Q: What does ωB97X-D3(BJ) give for gaseous NbCl4(NEtMe)⁻ (doublet, anion of: tetrachloro(ethylmethylamido)niobium)?
A: The maximum Hirshfeld net spin (α − β) at any one chlorine centre is 0.05 and the sum of Hirshfeld atomic spin populations over the ethylmethylamido ligand is 0.05.